Simulation summary

Task: estimate the r2SCAN+rVV10 result for La3Bi2Sb in Immm, no. 71.
Answer: computed band gap with spin-orbit coupling 0.00 eV

Task: estimate the r2SCAN result for SrPH in R3m, no. 160.
Answer: computed least direct gap 2.04 eV

Task: estimate the r2SCAN+U shifted to the HSE06 gap result for MgNiSiO4 in Pnma.
Answer: refractive index at long wavelengths 1.72, electronic permittivity 2.97, refractive index at 589 nm 1.74, birefringence at long wavelengths 0.056, birefringence at 589 nm 0.060 and Abbe number 58

Task: estimate the r2SCAN result for ZrPtGa5 in P4/mmm.
Answer: field gradient Vzz (Zr) -3.19 ×10²¹ V/m², field gradient's asymmetry (Zr) 0.00, quadrupole coupling size (Zr) 13.6 MHz and highest NQR line (Zr) 4.08 MHz